First-principles data

crystal & space group & system & lab value & theory & remark & surface energy [J/m2] \\
\hline
(110) cubic TaCo₂Ag surface & No. 225 & 4.3 Å film & - & EAM (force field) & - & 1.42 \\
(112̄0) trigonal MgCd₂Te₃ surface & No. 156 & 4.7 Å film & - & RPBE & doubtful: it includes the strain energy of another functional's geometry & 0.19 \\
(110) tetragonal ScAlN₂ surface & No. 123 & 4.3 Å film & - & SCAN & doubtful: it includes the strain energy of another functional's geometry & 1.20 \\
(112̄0) rhombohedral NaAgClBr surface & No. 160 & 4.1 Å film & - & PET-OMAD-S (machine-learned potential) & - & 0.22 \\
(100) orthorhombic TiMo₂RuN₂ surface & No. 44 & 6.3 Å film & - & DFT-PBE & doubtful: it includes the strain energy of another functional's geometry & 1.68 \\
(010) orthorhombic Lu₂InAl₂As surface & No. 38 & 6.3 Å film & - & DFT-PBE & - & 0.86 \\
NiAl3 & R-3m & (11-20) surface, 5.7 Å film & - & PET-OMat-S (machine-learned potential) & - & 1.21 \\
ZnHgTe2 & R3m & (11-20) surface, 9.1 Å film & - & DFT-PBE & - & 0.13 \\
(100) orthorhombic TaNbAsP surface & No. 44 & 8.4 Å film & - & DFT-PBEsol & - & 2.71 \\
(010) orthorhombic SnSiO₄ surface & No. 65 & 6.5 Å film & - & r2SCAN+rVV10 & doubtful: it includes the strain energy of another functional's geometry & 1.51 \\
strontiofluorite (strontium fluoride) & - & (311) surface plane, 10.6 Å film & SrF2 (fluorite, Fm-3m): surface energy = 0.42 J/m² (controlled cleavage) & DFT-PBE & - & 0.80 \\
(111) Cu3Au-type ZrIr₃ surface & - & 9.2 Å film & - & DFT (LDA) & - & 3.11 \\
(010) orthorhombic TaNb₃O₈ surface & No. 65 & 10.5 Å film & - & SevenNet-l3i5 (machine-learned potential) & - & 0.91 \\
(112̄0) hexagonal CoZn surface & No. 187 & 6.4 Å film & - & PET-OMat-S (machine-learned potential) & - & 1.43 \\
(100) orthorhombic TiNiGe surface & No. 62 & 12.4 Å film & - & DFT-PBEsol & - & 2.54 \\
(010) monoclinic SnGe₂N₄ surface & No. 11 & 8.0 Å film & - & PBEsol+D3(BJ) & doubtful: it includes the strain energy of another functional's geometry & 2.14 \\
(001) cubic palladium surface & No. 225 & 17.6 Å film & Pd (fcc, Fm-3m): mean surface energy = 2.1 J/m² & PET-OMat-S (machine-learned potential) & - & 1.48 \\
(0001) hcp lutetium surface & - & 16.4 Å film & - & DFT (r2SCAN) & doubtful: it includes the strain energy of another functional's geometry & 1.28 \\
TiZrCN & P4/mmm & (110) surface, 6.7 Å film & - & SevenNet-0 (machine-learned potential) & - & 1.32 \\
(110) monoclinic TaTiAl₈ surface & No. 10 & 10.2 Å film & - & EAM (force field) & - & 1.11 \\
(0001) hcp iron surface & - & 7.6 Å film & Fe (Im-3m): mean surface energy = 2.1 J/m² (generally measured just below the melting point) & DFT-PBEsol & doubtful: it includes the strain energy of another functional's geometry & 3.35 \\
(112̄0) TiP-type HfAs surface & No. 194 & 3.8 Å film & - & DFT (r2SCAN) & doubtful: it includes the strain energy of another functional's geometry & 1.07 \\
(100) tetragonal BTaO₄ surface & No. 141 & 9.3 Å film & - & DFT-PBEsol & - & 1.35 \\
ScInN2 & P4/mmm & (110) surface, 4.6 Å film & - & PET-OMat-S (machine-learned potential) & - & 0.84 \\
InSe & Pnnm & (010) surface, 22.1 Å film & - & DFT-PBEsol & - & 0.58 \\
(100) tetragonal RbTlO surface & No. 129 & 10.2 Å film & - & DFT-PBEsol & - & 0.12 \\
(001) orthorhombic dicalcium stannide surface & - & 9.6 Å film & - & DFT-PBE & - & 0.92 \\
(110) tetragonal HfZrC₂ surface & No. 123 & 4.7 Å film & - & LDA (VWN) & doubtful: it includes the strain energy of another functional's geometry & 2.12 \\
(101̄0) trigonal Cd₃MgZn₂O₆ surface & No. 157 & 10.1 Å film & - & r2SCAN+D4 & doubtful: it includes the strain energy of another functional's geometry & 0.94 \\
(110) tetragonal Pd₂Ni₃ surface & No. 139 & 5.7 Å film & - & SevenNet-l3i5 (machine-learned potential) & - & 1.75 \\
(010) orthorhombic disilicon dinitride oxide surface & No. 36 & 5.5 Å film & - & DFT (LDA) & doubtful: it includes the strain energy of another functional's geometry & 2.31 \\
(111) cubic Sr₂CoH₆ surface & No. 225 & 17.2 Å film & - & DFT-PBE & - & 0.50 \\